First-principles data

| Formula | Space group | System | Functional | Remark | Calculated band-gap energy [eV] |
|---|---|---|---|---|---|
| FeNb2TeS5 | Cm | - | rVV10 | - | 0.00 |
| TaNi7 | Fm-3m | - | optB86b-vdW | - | 0.00 |
| hexagonal Ru7Rh | P-6m2, No. 187 | - | DFT-r2SCAN | - | 0.00 |
| AlOBr | Pmmn | - | rev-vdW-DF2 | - | 3.99 |
| Ba2SrY3Ag3In3 | Imm2 | - | DFT-PBEsol | - | 0.00 |
| Pb2CdSn2S5 | R3m | - | evGW0@r²SCAN | - | 0.45 |
| tetragonal SrMg2P2 | I4/mmm, No. 139 | - | B3PW91 | - | 1.71 |
| orthorhombic Nb5Ru | Cmmm, No. 65 | +3% shear strain between [001] and [100] | DFT-r2SCAN | - | 0.00 |
| hexagonal YZnAl | P6_3/mmc, No. 194 | -1.2% biaxial strain in the (0001) plane | DFT-PBEsol | - | 0.00 |
| orthorhombic PtSeO4 | Cmcm, No. 63 | - | DD-RSH-CAM | doubtful: the step to a band edge, which was taken from another method's bands, may not hold here | 1.84 |
| C10H10Br4N2Pt | C2/m | +1.5% shear strain between [001] and [010] | RS-DDH+SOC | - | 2.35 |
| ZnIn2GeO6 | R3 | - | GW (G₀W₀@r²SCAN) | - | 3.33 |
| Ti3Ru3IrPt2Sn3 | Imm2 | +2.25% uniaxial strain along [100], other dimensions held | DFT-PBEsol | - | 0.00 |
| tetragonal Cr2FeGaN | P4/mmm, No. 123 | +2.4% biaxial strain in the (001) plane | DFT (LDA) | - | 0.00 |
| Mn2Co3Au3 | Pmmm | on the lattice of Mn2Pd3Au3 | HISS | doubtful: the cell isn't fully relaxed | 0.00 |
| Cd2OSe | I-42d | at 4 GPa | SCAN | - | 0.26 |
| cubic TiIrCoAl | F-43m, No. 216 | - | DFT-HSE06 | - | 0.00 |
| trigonal Al3B3Sb4As2 | P3m1, No. 156 | -1.6% biaxial strain in the (0001) plane | r²SCAN+SOC | - | 0.00 |
| V2Pd3 | I4/mmm | +3% uniaxial strain along [110] | DFT-PBEsol | - | 0.00 |
| triclinic C16H4F6P2Se2 | P-1, No. 2 | at 3 GPa | rVV10 | - | 0.98 |
| orthorhombic Nb15Co | Cmmm, No. 65 | +0.8% uniaxial strain along [010] | DFT-HSE06 | - | 0.00 |
| trigonal Fe3Co3Pt4 | P3m1, No. 156 | - | HSE12s | - | 0.00 |
| trigonal TaMo2Si3C6 | P3m1, No. 156 | - | N12-SX | - | 0.00 |
| TaFe4Au | F-43m | - | PBEsol+DMFT | - | 0.00 |